Computed values

At the DFT (LDA) level, monoclinic SnGeSi$_{2}$O$_{8}$ (C2) (biaxially strained by -3% in the (001) plane) (remark: doubtful: it includes the strain energy of another functional's geometry) shows a strain energy per atom of -8.706 meV atom⁻¹.

At the PET-MAD-S 1.6 (machine-learned potential) level, hexagonal Os$_{3}$LuB$_{2}$ (P6/mmm) ((10-10) in-plane biaxial strain of +1.6%, no out-of-plane cell relaxation) shows a strain energy per atom of 10.49 meV atom⁻¹ and a direction-averaged in-plane stress σ$_{ip}$ (positive for tension) of 7.682 GPa.

At the DFT-PBEsol level, monoclinic NiCo$_{2}$FeB$_{4}$ (Pm) (uniaxial strain ε = +2% along [010]) shows a strain energy per atom of 2.815 meV atom⁻¹ and an axial stress under uniaxial loading (tensile positive) of 6.583 GPa.

According to DFT-PBEsol, trigonal Al$_{3}$InN$_{4}$ (P3m1) (-3.6% [0001] uniaxial strain, lateral dimensions fixed) has a strain energy per atom of 16.76 meV atom⁻¹ and an axial stress under uniaxial loading (tensile positive) of -12.60 GPa.